Q: What does r²SCAN give for RbGaGe2O6 (C2221)?
A: The volume is 17.1 Å³/atom.